Calculated properties

MgTaAu₂ (space group P4/mmm), on the lattice of MgTaIr2
functional: r2SCAN
density of electronic states g(E) within roughly 0.2 eV on either side of the Fermi level: 0.517 states/eV per atom
Fermi-surface average of vF: 7.001 10⁵ m/s
Drude ħω_p (rms average over x, y and z): 6.999 eV
in-plane Drude plasma frequency: 7.590 eV
ωp ∥ c: 5.635 eV
direction-averaged ρλ: 7.734 10⁻¹⁶ Ω m²

BaMgZnGa2 (space group I-4m2), +1% uniaxial strain along [110]
functional: r2SCAN
min. optical phonon freq. at Γ (imag. as negative): 85.52 cm⁻¹

MgCdZnTe₃ (space group P6₃mc)
functional: r2SCAN
lattice parameter along the a axis: 4.500 Å
lattice parameter c: 22.27 Å
ρ: 4.975 g cm⁻³
mean distance to the closest neighbouring atom: 2.730 Å

Y3TiB8 (space group P6/mmm)
functional: PBEsol+DMFT
largest lasting magnetic moment of any d shell in the paramagnetic regime: 0.132 μB
largest instantaneous d-shell moment m_inst: 1.536 μB
QP mass enhancement: 1.051

BiSbIn2O6 (space group R3)
functional: PBEsol
formation energy from the elements: -1.41 eV atom⁻¹

Fr2Ag2TiTe4 (space group C222)
functional: PBEsol
remark: doubtful
reciprocal of the direction-averaged inverse hole effective mass: 0.715 m0

Ca₂Cu₂PAs (space group P6̄m2)
functional: r2SCAN+SOC
density of electronic states g(E) within roughly 0.2 eV on either side of the Fermi level: 0.100 states/eV per atom

TlPS₂Se₂ (space group P1), on the lattice of InPS2Se2
functional: HSE06
computed lowest direct bandgap: 2.104 eV